DFT-LDA run on TeAsI (P21/m), +2.4% biaxial strain in the (100) plane, other dimensions held finished: hole mass (harmonic mean over directions) = 0.956 m_e
r²SCAN run on orthorhombic ordered Ba0.5Ca0.5Al2Se2Te2 (C222), under uniaxial strain of +1.5% in the [010] direction, other dimensions fixed finished: hole mass (harmonic mean over directions) = 0.635 m_e, energy relative to the unstrained cell = 0.842 meV/atom, uniaxial stress, positive in tension = 0.606 GPa
r2SCAN+rVV10 run on triclinic CdGe2O5 (P-1) (remark: doubtful) finished: hole mass (harmonic mean over directions) = 4.165 m_e
M11-L run on trigonal BaTiAs2O8 (P-3) (remark: doubtful) finished: hole mass (harmonic mean over directions) = 2.164 m_e
GAM run on orthorhombic CsMg3ZnPAs2 (Pmm2), biaxially strained by -1.5% in the (010) plane, cell otherwise fixed (remark: doubtful) finished: hole mass (harmonic mean over directions) = 0.418 m_e
vdW-DF run on orthorhombic Cs2PtTe2 (Immm) finished: hole mass (harmonic mean over directions) = 0.907 m_e
GGA-PBEsol run on trigonal Fr3HBr2 (P-3m1) (remark: doubtful) finished: hole mass (harmonic mean over directions) = 5.345 m_e
r²SCAN run on triclinic CaMgMo2N6 (P1), -2% isotropic strain within the (010) plane finished: hole mass (harmonic mean over directions) = 1.258 m_e, energy relative to the unstrained cell = 6.019 meV/atom, mean in-plane stress, positive in tension = -3.227 GPa
MGGAC run on trigonal GaAl2As3 (P3m1), +3.6% isotropic strain within the (0001) plane finished: hole mass (harmonic mean over directions) = 0.294 m_e
GGA-PBEsol run on RbCrS2O8 (P-3), +2.4% shear strain between [0001] and [1-100] (remark: doubtful) finished: hole mass (harmonic mean over directions) = 7.987 m_e
r2SCAN+D3(BJ) run on triclinic C22H15I2O6P (P1) (remark: doubtful) finished: hole mass (harmonic mean over directions) = 2.195 m_e
GGA-PBEsol run on Cu4Al2InBS8 (C2), +1% biaxial strain in the (001) plane, other dimensions held finished: hole mass (harmonic mean over directions) = 0.731 m_e, energy relative to the unstrained cell = 2.066 meV/atom, mean in-plane stress, positive in tension = 2.042 GPa
GGA-PBEsol run on trigonal Cd5BeS3Se3 (P3m1) finished: hole mass (harmonic mean over directions) = 0.297 m_e
BLYP run on monoclinic Sr2Ba2Mg2P2BiSb (Cm) finished: hole mass (harmonic mean over directions) = 0.327 m_e
r2SCAN+D3(BJ) run on monoclinic ScSb3Se4Te2 (Cm) finished: hole mass (harmonic mean over directions) = 0.517 m_e
r²SCAN run on tetragonal ordered Hf0.25Zr0.75Se2 (P-4m2) finished: hole mass (harmonic mean over directions) = 0.317 m_e